{"formula": "Fe2IrPd", "sg": "P4/mmm", "case": "-0.8% biaxial strain in the (001) plane", "xc": "PET-OMat-S (machine-learned potential)", "energy relative to the unstrained cell [meV/atom]": 1.061, "mean in-plane stress, positive in tension [GPa]": -1.623}
{"formula": "L10 PtFe", "sg": "P4/mmm", "case": "+1.6% (001) biaxial strain", "xc": "DFT (PBE)", "remark": "doubtful", "energy relative to the unstrained cell [meV/atom]": 6.282}
{"formula": "MoCoBa2O6", "sg": "Fm-3m", "case": "+2% (001) biaxial strain", "xc": "SevenNet-l3i5 (machine-learned potential)", "energy relative to the unstrained cell [meV/atom]": 1.299, "mean in-plane stress, positive in tension [GPa]": 1.635}
{"formula": "YLaO3", "sg": "P-3m1", "case": "+1.5% (0001) biaxial strain", "xc": "DFT (PBEsol)", "energy relative to the unstrained cell [meV/atom]": 4.873, "mean in-plane stress, positive in tension [GPa]": 3.617}